r2SCAN+rVV10 shifted to the HSE06 gap run on triclinic C5H12Cl2N4OZn (P-1, triclinic) finished: energy at which direct absorption first reaches 1 per micrometre = 5.86 eV, calculated absorption onset relative to the band gap = 0.09 eV, energy at which direct absorption first reaches 10 per micrometre = 5.88 eV, absorption coefficient at 589 nm from direct transitions = 0.00 per μm, ideal solar conversion efficiency of a 0.5 micron thick PV cell without phonon-assisted absorption = 0.0 %
r2SCAN+U+rVV10 shifted to the HSE06 gap run on tetragonal RbTl2MnCl5 (I4/mcm, tetragonal) finished: energy at which direct absorption first reaches 1 per micrometre = 4.07 eV, calculated absorption onset relative to the band gap = 0.05 eV, energy at which direct absorption first reaches 10 per micrometre = 4.84 eV, absorption coefficient at 589 nm from direct transitions = 0.00 per μm, ideal solar conversion efficiency of a 0.5 micron thick PV cell without phonon-assisted absorption = 0.0 %
r2SCAN shifted to the HSE06 gap run on TlC3ON3 (C2/c) finished: energy at which direct absorption first reaches 1 per micrometre = 2.88 eV, calculated absorption onset relative to the band gap = 0.02 eV, energy at which direct absorption first reaches 10 per micrometre = 4.09 eV, absorption coefficient at 589 nm from direct transitions = 0.00 per μm, ideal solar conversion efficiency of a 0.5 micron thick PV cell without phonon-assisted absorption = 5.4 %
r2SCAN+U shifted to the HSE06 gap run on PbFe2(AsO4)2(OH)2 (C2/m) finished: energy at which direct absorption first reaches 1 per micrometre = 3.39 eV, calculated absorption onset relative to the band gap = 0.17 eV, energy at which direct absorption first reaches 10 per micrometre = 3.62 eV, absorption coefficient at 589 nm from direct transitions = 0.00 per μm, ideal solar conversion efficiency of a 0.5 micron thick PV cell without phonon-assisted absorption = 1.7 %